{"compound": "isolated neutral La–Re atom pair", "system": "lowest electronic state found, head-on collision, by centre-of-mass energy", "method": "scalar-relativistic Hartree-Fock", "remark": "not checked against measurements; lacks spin-orbit coupling, which matters here", "apsis of the collision at 3 eV [Å]": 2.049, "apsis of the collision at 10 eV [Å]": 1.762, "apsis of the collision at 30 eV [Å]": 1.523, "apsis of the collision at 100 eV [Å]": 1.258, "apsis of the collision at 300 eV [Å]": 1.018}